Calculated properties

Q: What does r2SCAN+rVV10 give for a surface O atom (bonded to Al, and to Ti of the adsorbate; level with the adsorbate-free surface's top heavy atom) beside the adsorbed product of the step O-H* + Ti(NMe2)4 → O-Ti(NMe2)3* + HNMe2 on (10-10)-oriented AlN whose outermost Al atoms each carry one OH and whose outermost N atoms each carry one H (adsorbate coverage of 1.08 per nm²) (remark: the surface is metastable, as it has a lower form; the product may have lower forms)?
A: The bond length d(O-Al) is 1.72 Å and the oxygen–titanium bond distance to the adsorbate is 1.80 Å.